First-principles data

a shorted capacitor of tetragonal (P4mm) PbZr0.5Ti0.5O3 (001) between O-ended IrO2(101) electrodes, 11 cation planes thick, ending in PbO, ordered alloy, rutile IrO2 strained to fit the film, single domain by TASK on r2SCAN+rVV10 geometries (remark: the same calculation in r2SCAN+rVV10 missed its lab check; the electrode is strained by up to 5.9%; an interface reacted; includes any change in the interface's bonding) → change in the electron barrier on polarization switching (pointing away from the electrode minus toward it) 0.60 eV
Si(111):H, reaction Cl(g) + H* → HCl(g) (abstraction by a radical) at a surface Si atom, computational cell spanning 1.15 nm^2 by transition-state theory on rev-vdW-DF2//r2SCAN+rVV10 (remark: r2SCAN+rVV10 missed its lab check on barriers; a lower path may exist; a state is metallic, and so sensitive to the k-mesh; other bonds change too; the surface has already gained unpaired spins) → log10 of the rate constant of crossing the barrier in s⁻¹ (from the adsorbed state, 400 °C) 9.4, log10 of the rate constant of crossing the barrier in s⁻¹ (from the adsorbed state, 600 °C) 10.4, log10 of the rate constant of crossing the barrier in s⁻¹ (from the adsorbed state, 800 °C) 11.0, log10 of the rate constant of crossing the barrier in s⁻¹ (from the adsorbed state, 1000 °C) 11.5
gas-phase protolysis Pt(MeCp)(CH3)3 + CH3SH → Pt(CH3S)(MeCp)(CH3)2 + CH4 by PBE0-D3(BJ)//ωB97X-D3(BJ) (remark: the same calculation in ωB97M-V missed its lab check on transition metals' reaction enthalpies) → reaction enthalpy at 298 K -77.3 kJ/mol
the aqueous cleavage of the Si-As bond of SiH2(OH)-AsH2 (a cluster model of arsenic-doped silicon) by NH2O⁻, 3 further explicit waters, etchant at 1 mol/L, associative path by ωB97M-V/C-PCM//B3LYP-D4 (remark: this method missed its lab check; in ωB97M-V/SMD it lies below a neighboring minimum, so is no barrier from that side) → Gibbs energy of the second transition state relative to the separated reactants (Si-As breaks, 25 °C) -30.2 kJ/mol
Si-I, Bi_Si center, charge 0, spin 1/2, about Td symmetry, nucleus: Bi with 4 Si at 2.63 Å, part of the defect, 2.63 Å from the atom with the most spin by HSE06 (remark: the cell is far too small for this state) → net spin on the atom (in its Voronoi cell) 0.008 electrons, net s spin on the atom (in its PAW sphere) 0.027 electrons, net p spin on the atom (in its PAW sphere) -0.015 electrons, net d spin on the atom (in its PAW sphere) 0.001 electrons
substitutional Re on the Ru site in amorphous Ru37Ta37N26, mean of the per-site values by r2SCAN (remark: not checked against measurements; a learned potential made the glass; only 1 site gave a value; sites were chosen for an easy hop of the host's atom) → binding energy to a neighbouring Ru vacancy (positive if they attract) -0.04 eV, activation energy of the vacancy hop relative to Ru's own (barrier difference less binding) 0.26 eV
wurtzite AlN in P63mc, Si on Al's site next to a vacancy of N, charge +1, spin 1/2, about Cs symmetry, nucleus: Al with 4 N at 1.87 to 1.92 Å, 3.09 Å from the atom with the most spin, mean of 2 alike by HSE06 → quadrupole coupling eQVzz/h of ²⁷Al 3.68 MHz, field-gradient asymmetry η 0.62, net spin on the atom (in its Voronoi cell) 0.007 electrons, net s spin on the atom (in its PAW sphere) 0.002 electrons, net p spin on the atom (in its PAW sphere) 0.003 electrons, net d spin on the atom (in its PAW sphere) 0.002 electrons
bare Pt(111) slab, surface Pt atom (bonded to H and 9 Pt; level with the adsorbate-free surface's top heavy atom; one of 3 alike) beside the adsorbed product of the step Pt(MeCp)Me3 → C9H15Pt* + H* (Pt(MeCp)Me3 dissociates at a C-H bond of the ring's methyl), 0.94 nm⁻² coverage by RPBE ΔSCF on r2SCAN+rVV10 geometries (remark: its lab check passed, but had no case like this; the program warned about the relaxation's electronic state; the product may have lower forms) → core-level Pt 4f7/2 binding energy (from the Fermi level, calibrated to one measured line) 70.87 eV, core-level Pt 4f7/2 binding-energy shift (relative to the substrate's own line) -0.20 eV
TiTaN2 in #141, one F atom captured by the Ta monovacancy by r2SCAN+rVV10 on rescaled r2SCAN geometries (remark: not checked against measurements; the real crystal is probably full of vacancies, unlike this ideal one; the lone vacancy reconstructs, with one Ti atom moved from its own site to a site of Ta) → log10 of the vacancies per host atom needed to trap half of the F (100 °C) -22.6, log10 of the vacancies per host atom needed to trap half of the F (400 °C) -12.5, log10 of the vacancies per host atom needed to trap half of the F (800 °C) -7.8
NH3* dissociation to NH2* and H* on the Al/Co-terminated CoAl(110) surface at a preadsorbed I coverage of 3.3 nm⁻², periodic surface cell of 0.91 square nanometres by r2SCAN+rVV10//rev-vdW-DF2 (remark: the same calculation in rev-vdW-DF2 missed its lab check on clean surfaces' barriers; any barrier to entering the layer is left out; the slab's lower magnetic state isn't used) → energy of the transition state relative to the gas-phase reactant -0.35 eV
SiO2 on the Si3N4 substrate, Si atom (bonded to 3 N at 1.74 to 1.77 Å and 1 Se at 2.19 Å; bonded to the added Se; 6.0 Å into the amorphous Si3N4 from the other interface) at an N dangling bond (backed by two Si) with Se in place of the N (charge 0; 5.6 Å into the amorphous Si3N4 from the interface) in a stack by HSE06 (remark: one small model of the interface) → intrinsic-atomic-orbital (IAO) charge of Si (ground state) 1.26 e
slab model of the orthorhombic Pca21 HfO2 (010) surface (free-standing, 6 cation layers), polar axis c, 2×1 cell, bare, doped with 1 Al for Hf and 1 interstitial H per 53 Å² cell, dopants in the middle layers by r2SCAN+rVV10 (remark: not checked against measurements) → solution energy (taking up corundum and H2O and giving off monoclinic HfO2) 0.316 eV per Al
the gas-phase oxidative addition Ir(Me-amd)(CO)2 + HI → IrH(Me-amd)I(CO)2, Me-amd: N,N'-dimethylacetamidinate by ωB97X-D3(BJ) (remark: the path may end in a higher isomer of the product) → Hirshfeld charge on the Ir in the product 0.18 e
clean (100) surface of TiN, surface Ti atom (bonded to 5 N, and to 2 C of the adsorbate; 0.3 Å above the adsorbate-free surface's top heavy atom) beside intact adsorbed RuCpEt(CO)2, 0.86 nm⁻² coverage by r2SCAN ΔSCF on r2SCAN+rVV10 geometries (remark: its lab check passed, but had no case like this; its calibration, in a metal, may not carry over) → core-level Ti 2p3/2 binding energy (from the Fermi level, calibrated to one measured line) 454.91 eV
Mo solute at the fcc Ir Σ3 (112)[1-10] STGB, replacing Ir, 1.38 solute atoms per nm² by PBEsol + Landauer transport (remark: the same calculation in r2SCAN missed its lab check on pure metals' clean boundaries; the solute hardly binds there; the solute's site lies off the boundary plane; may not be converged) → specific resistance added to the clean boundary's 0.051 fΩ m², specific resistance 0.614 fΩ m², mean electron reflection probability 55.3 %, Landauer conductance per area 0.9001 ×10¹⁵ S/m²
amorphous InGaZnO4 of low density (4.75 g/cm³), O atom (bonded to 1 In, 1 Ga and 2 Zn; 2.98 Å from the defect) at an O vacancy with one H 3.0 Å away (charge -1; as H on metal; the missing O was bonded to 2 In and 1 Zn; the metals nearest to the vacant site are In at 1.4 Å, In at 2.4 Å, Zn at 2.6 Å, Ga at 3.1 Å and In at 3.7 Å) by LAK on r2SCAN geometries (remark: such values missed their lab check; a learned potential made the glass; metals trap two of the electrons, and in HSE06 such forms are almost never as stable as charge +1) → quadrupole coupling C_Q of ¹⁷O 2.22 MHz